| crystal | space group | functional | energy of formation [eV/atom] |
|---|---|---|---|
| BiPdSr | No. 194 | r²SCAN+rVV10 | -0.79 |
| SnMnCr$_2$N | No. 123 | DFT-r2SCAN | -0.28 |
| K2CdPdO4 | P2/m | DFT-r2SCAN | -1.14 |
| SnCa$_3$I$_8$ | No. 166 | r²SCAN+rVV10 | -1.52 |
| Pd$_{15}$Fe$_4$V | No. 123 | DFT-r2SCAN | -0.18 |
| Fe$_2$CdCsCl$_8$ | No. 2 | r²SCAN+U+rVV10 | -1.36 |
| La2YSn7 | Cmmm | DFT-r2SCAN | -0.63 |
| Sc3MoN4 | P2/c | DFT-r2SCAN | -1.78 |